Task: estimate the rev-vdW-DF2 result for CH3CH2CH3* on Si-terminated Mo5Si3(110) (remark: this method missed its lab check).
Answer: E_ads (negative if bound) -0.33 eV and ΔEf [CH4(g)/H2(g) reference] 1.00 eV

Q: What does HSE06-D3//r2SCAN+rVV10 give for ZnCl2 adsorbed on hydroxylated α-Al2O3(0001), with 15.3 bridging OH per nm² (coverage 0.73 per nm², intact) (remark: not checked against measurements)?
A: The adsorption energy E_ads (negative = exothermic) is -2.01 eV.

Q: What does HSE06-D3//r2SCAN+rVV10 give for Si(nPr)Cl3 adsorbed on β-Si3N4(0001) with 6.0 F and 6.0 NH per nm² (undissociated, 0.67 molecules/nm²) (remark: not checked against measurements)?
A: The adsorption energy E_ads (negative = exothermic) is -0.61 eV.

Task: estimate the RPBE//rev-vdW-DF2 result for the O-precovered Ir(111) slab (5.0 O atoms/nm²) with adsorbed Ir(acac)3 (1.61 nm² cell, acac: acetylacetonate) (remark: the same calculation in rev-vdW-DF2 missed its lab check on clean surfaces).
Answer: E_ads (negative if bound) 2.15 eV and change in adsorption energy relative to the clean surface (positive = weaker binding) 0.62 eV

Task: estimate the rev-vdW-DF2 result for SiCl3CH2CHCH2 adsorbed at the Ni-terminated (100) face of δ-Ni2Si, with axes b < a < c (remark: this method missed its lab check).
Answer: E_ads (negative if bound) -1.75 eV and ΔE_form (ref. CH4(g), SiH4(g), HCl(g), H2(g)) -1.32 eV

Task: estimate the r2SCAN+rVV10 result for Ti(OMe)4 adsorbed on Si0.5Ge0.5(100)-(2×1), with one H on each dimer atom (undissociated, 0.82 molecules/nm²) (remark: not checked against measurements; one random arrangement of the alloy; counts from the monomer, though the vapour can be largely dimers).
Answer: adsorption energy E_ads (negative = exothermic) -0.58 eV

Task: estimate the rev-vdW-DF2//r2SCAN+rVV10 result for 1,2,4-triazole adsorbed on hydroxylated monoclinic HfO2(-111), with 2.3 terminal OH and 2.3 bridging OH per nm² (undissociated, 0.76 molecules/nm²) (remark: not checked against measurements).
Answer: adsorption energy E_ads (negative = exothermic) -1.48 eV

Task: estimate the RPBE//rev-vdW-DF2 result for atomic Cl adsorbed on Co/Si-terminated CoSi(100) precovered with 10.2 O per nm² (1.17 nm² cell) (remark: the same calculation in rev-vdW-DF2 missed its lab check on clean surfaces; the surface itself rearranges; the layer rearranges into a lower form than its reference; the layer has a lower arrangement that the search missed; may include a further rebuilding of the surface).
Answer: E_ads (negative if bound) -3.41 eV and change in adsorption energy relative to the clean surface (positive = weaker binding) -0.40 eV

Task: estimate the rev-vdW-DF2//r2SCAN+rVV10 result for SiH2(NEt2)2 adsorbed on bare Ge(100), with buckled dimers (p(2×2)) (undissociated, 0.39 molecules/nm²) (remark: the same calculation in r2SCAN+rVV10 missed its lab check).
Answer: adsorption energy E_ads (negative = exothermic) -1.21 eV

Q: What does ωB97M-V//r2SCAN+rVV10 give for AlMe2Cl adsorbed on bare α-quartz SiO2(0001), closed by siloxane bridges (undissociated, 0.70 molecules/nm²) (remark: not checked against measurements; counts from the monomer, though the vapour can be largely dimers)?
A: The adsorption energy E_ads (negative = exothermic) is -0.65 eV.

Q: What does rev-vdW-DF2 give for SiCl2F2 on Ni/Si-terminated NiSi(111) (remark: this method missed its lab check)?
A: The E_ads (negative if bound) is -0.34 eV and the ΔE_form (ref. HF(g), SiH4(g), HCl(g), H2(g)) is -4.47 eV.

Q: What does ωB97M-V//r2SCAN+rVV10 give for (3-aminopropyl)triethoxysilane adsorbed on Si(100)-(2×1), with one OH and one H on each dimer, and every OH on the same side of the row (undissociated, 0.42 molecules/nm²) (remark: not checked against measurements)?
A: The adsorption energy E_ads (negative = exothermic) is -1.36 eV.

Task: estimate the RPBE//rev-vdW-DF2 result for CO adsorbed on Rh(111) precovered with 4.0 O per nm² (1.01 nm² cell) (remark: the same calculation in rev-vdW-DF2 missed its lab check on clean surfaces; the search may have missed a lower arrangement of the layer).
Answer: E_ads (negative if bound) -1.48 eV and change in adsorption energy relative to the clean surface (positive = weaker binding) 0.10 eV

Task: estimate the HSE06-D3//r2SCAN+rVV10 result for atomic O adsorbed on hydroxylated rutile SnO2(110), with 4.7 terminal OH and 4.7 bridging OH per nm² (coverage 0.78 per nm²) (remark: not checked against measurements; depends on the slab's thickness; at best metastable, as a reacted form is lower in r2SCAN+rVV10; a bond of the surface opens).
Answer: adsorption energy E_ads (negative = exothermic) -1.24 eV and adsorption energy relative to ½ O2 1.47 eV

Task: estimate the vdW-DF2 result for methyl alcohol adsorbed on an uncovered molybdenum (110) surface (undissociated, 0.89 molecules/nm²) (remark: the same calculation in r2SCAN+rVV10 missed its lab check; at best metastable, as a reacted form is lower in r2SCAN+rVV10).
Answer: adsorption energy E_ads (negative = exothermic) -0.67 eV

Q: What does vdW-DF2 give for atomic fluorine on Ru(0001) precovered with a monolayer of H at fcc hollow sites (surface concentration 0.99E14 cm-2) (remark: not checked against measurements; at best metastable, as a reacted form is lower in r2SCAN+rVV10)?
A: The adsorption energy E_ads (negative = exothermic) is -2.89 eV and the adsorption energy relative to ½ F2 is -1.98 eV.

Q: What does RPBE-D3//r2SCAN+rVV10 give for phenol adsorbed on bare anatase TiO2(101) (undissociated, 0.86 molecules/nm²)?
A: The adsorption energy E_ads (negative = exothermic) is -1.00 eV.

Q: What does RPBE//rev-vdW-DF2 give for the HN(CH3)2–TiSi2(131) adsorption system (Strukturbericht C54 substrate, Si/Ti termination, Miller indices in the a < b < c setting) (remark: the same calculation in rev-vdW-DF2 missed its lab check)?
A: The E_ads (negative if bound) is -0.93 eV and the ΔEf (vs. CH4(g), NH3(g), H2(g)) is 1.26 eV.

Q: What does rev-vdW-DF2 give for Bi(OtBu)3 adsorbed on bare Cu(111) (undissociated, 0.67 molecules/nm²) (remark: the same calculation in r2SCAN+rVV10 missed its lab check)?
A: The adsorption energy E_ads (negative = exothermic) is -2.14 eV.

Task: estimate the RPBE result for NH3 on the bare Ta-terminated θ-TaN(0001) surface (undissociated, 1.12 molecules/nm²) (remark: the same calculation in r2SCAN+rVV10 missed its lab check; the surface is metastable, as it has a lower form).
Answer: adsorption energy E_ads (negative = exothermic) -0.81 eV

Task: estimate the r2SCAN+rVV10 result for TiCl4/graphene (freestanding) (undissociated, 0.77 molecules/nm²) (remark: not checked against measurements).
Answer: adsorption energy E_ads (negative = exothermic) -0.40 eV

Task: estimate the optB88-vdW//rev-vdW-DF2 result for Cl adatom on Si-terminated tetragonal MoSi2(112) (remark: the same calculation in rev-vdW-DF2 missed its lab check).
Answer: E_ads (negative if bound) -3.77 eV and ΔEf [HCl(g)/H2(g) reference] -1.56 eV

Task: estimate the optB88-vdW//rev-vdW-DF2 result for atomic F adsorbed on Si/Ti-terminated Ti5Si3(0001) (remark: the same calculation in rev-vdW-DF2 missed its lab check; the program warned about an electronic state).
Answer: E_ads (negative if bound) -6.47 eV and ΔEf [HF(g)/H2(g) reference] -2.67 eV

Task: estimate the HSE06-D3//r2SCAN+rVV10 result for atomic N adsorbed on hydroxylated hexagonal La2O3(0001), with 10.0 OH per nm² (surface concentration 0.83E14 cm-2) (remark: not checked against measurements; one of several forms of this termination; the surface is metastable, as it has a lower form; a bond of the surface opens).
Answer: adsorption energy E_ads (negative = exothermic) -1.98 eV and adsorption energy relative to ½ N2 2.93 eV